Simulation summary

crystal & symmetry & system & functional & relative coherence contribution to the lattice thermal conductivity at 300 K (BTE, machine-learned potential) [%] & proportion of heat-carrying phonon scattering due to 4-phonon interactions at 300 K (Peierls-Boltzmann equation, machine-learning force field) [%] & Λ$_{50}$ at 300 K (phonon BTE, MLIP) [nm] & a-axis lattice thermal conductivity at 300 K (BTE, machine-learned potential) [W/m·K] & lattice thermal conductivity along the b axis at 300 K from the Boltzmann transport equation with a machine-learning potential [W/m·K] & phonon thermal conductivity along the c axis at 300 K from the BTE with an ML potential [W/m·K] \\
\hline
Be3WN4 & P-43m & temperature: 300 & Boltzmann equation in PET-MAD, on a structure that the potential relaxed and DFT didn't & 0.72 & 3.7 & 154.1 & 57.94 & 57.94 & 57.94 \\
CaTiCl6 & R-3 & temperature: 300 & Boltzmann equation in PET-MAD, on a structure that the potential relaxed and DFT didn't & 16.00 & 17.0 & 16.3 & 1.63 & 1.63 & 1.88 \\
Ba2LaPN4 & P21/m & temperature: 300 & Boltzmann equation in PET-MAD, on a structure that the potential relaxed and DFT didn't & 6.16 & 4.3 & 18.2 & 1.96 & 3.34 & 1.54 \\
CdAs$_2$ (cadmium arsenide) & Pna2$_1$, #33 & temperature: 300 & Boltzmann equation in PET-MAD, on a structure that the potential relaxed and DFT didn't & 2.02 & 11.2 & 143.2 & 3.83 & 3.58 & 4.07 \\
Ba$_4$Sr$_7$GaSb$_9$ (barium strontium gallium antimonide) & Iba2, #45 & temperature: 300 & Boltzmann equation in PET-MAD, on a structure that the potential relaxed and DFT didn't & 57.98 & 16.8 & 10.1 & 0.38 & 0.32 & 0.38 \\
CsBaSb (cesium barium antimonide) & Pnma, #62 & temperature: 300 & Boltzmann equation in PET-MAD, on a structure that the potential relaxed and DFT didn't & 7.00 & 11.0 & 16.9 & 0.79 & 1.45 & 1.02 \\
CdPt3O6 & Cmmm & temperature: 300 & Boltzmann equation in PET-MAD, on a structure that the potential relaxed and DFT didn't & 0.44 & 5.6 & 209.3 & 40.11 & 33.82 & 57.76 \\
In$_6$As$_4$S$_3$ & R3, #146 & temperature: 300, grain: 50 & Boltzmann equation in PET-MAD, on a structure that the potential relaxed and DFT didn't & 1.15 & 11.6 & 202.2 & 7.20 & 7.20 & 6.10 \\
KInBiSb$_2$P & Pnma, #62 & temperature: 300 & Boltzmann equation in PET-MAD, on a structure that the potential relaxed and DFT didn't & 3.76 & 9.9 & 15.8 & 0.76 & 2.93 & 0.54 \\
IrRhTiHfLi2GeSi & R3m & temperature: 300 & Boltzmann equation in PET-OMat, on a structure that the potential relaxed and DFT didn't & 1.94 & 4.0 & 54.5 & 9.30 & 9.30 & 6.81 \\
Mg2ZnAs2 & I41/acd & temperature: 300 & Boltzmann equation in PET-MAD, on a structure that the potential relaxed and DFT didn't & 38.60 & 11.5 & 25.9 & 0.98 & 0.98 & 0.80 \\
Rb2Hg3Se2S2 & Pbcn & temperature: 300 & Boltzmann equation in PET-MAD, on a structure that the potential relaxed and DFT didn't & 37.04 & 18.1 & 8.8 & 0.45 & 0.41 & 0.32 \\
Mg-Pb compound Mg$_2$Pb & Fm$\bar{3}$m, #225 & temperature: 300 & Boltzmann equation in PET-MAD, on a structure that the potential relaxed and DFT didn't & 2.46 & 14.0 & 29.3 & 6.38 & 6.38 & 6.38 \\
Sr$_2$Mg$_{10}$Si$_3$As$_4$ & P$\bar{3}$m1, #164 & temperature: 300 & Boltzmann equation in PET-MAD, on a structure that the potential relaxed and DFT didn't & 5.60 & 6.7 & 26.8 & 5.33 & 5.33 & 2.99 \\
LiCu$_2$VSe$_4$ (lithium copper vanadium selenide) & P$\bar{4}$2m, #111 & temperature: 300 & Boltzmann equation in PET-MAD, on a structure that the potential relaxed and DFT didn't & 1.07 & 18.4 & 65.7 & 7.07 & 7.07 & 2.16 \\
CsZnAuTe$_2$ (cesium zinc gold telluride) & Cmme, #67 & temperature: 300 & Boltzmann equation in PET-MAD, on a structure that the potential relaxed and DFT didn't & 16.40 & 23.3 & 7.8 & 0.51 & 0.25 & 0.56 \\
B26C4Zn & C2/m, No. 12 & temperature: 300 & Boltzmann equation in PET-MAD, on a structure that the potential relaxed and DFT didn't & 2.22 & 2.2 & 74.6 & 40.35 & 21.27 & 32.79 \\
Ba$_3$La$_2$Ge$_3$O$_{12}$ & Ia$\bar{3}$d, #230 & temperature: 300 & Boltzmann equation in PET-MAD, on a structure that the potential relaxed and DFT didn't & 27.20 & 4.2 & 27.6 & 2.16 & 2.16 & 2.16 \\
Ba$_2$MgWO$_6$ (barium magnesium tungsten oxide) & Fm$\bar{3}$m, #225 & temperature: 300 & Boltzmann equation in PET-MAD, on a structure that the potential relaxed and DFT didn't & 4.00 & 5.0 & 37.1 & 8.37 & 8.37 & 8.37 \\
BeTe (beryllium telluride) & F$\bar{4}$3m, #216 & temperature: 300 & Boltzmann equation in PET-MAD, on a structure that the potential relaxed and DFT didn't & 0.49 & 14.1 & 169.2 & 74.89 & 74.89 & 74.89 \\
HfIrAs (hafnium iridium arsenide) & F$\bar{4}$3m, #216 & temperature: 300 & Boltzmann equation in PET-MAD, on a structure that the potential relaxed and DFT didn't & 0.55 & 3.6 & 53.8 & 10.96 & 10.96 & 10.96 \\
CdBeTe$_2$ (cadmium beryllium telluride) & R3m, #160 & temperature: 300 & Boltzmann equation in PET-MAD, on a structure that the potential relaxed and DFT didn't & 0.62 & 17.0 & 80.8 & 8.36 & 8.36 & 7.23 \\
Ag2MgSiTe4 & Pmn2_1, No. 31 & temperature: 300 & Boltzmann equation in PET-MAD, on a structure that the potential relaxed and DFT didn't & 7.69 & 15.7 & 52.2 & 1.09 & 1.02 & 1.18 \\
Zn$_2$InGe$_2$N$_5$ & C222$_1$, #20 & temperature: 300, grain: 20 & Boltzmann equation in PET-MAD, on a structure that the potential relaxed and DFT didn't & 0.73 & 3.6 & 223.2 & 34.83 & 41.12 & 42.60 \\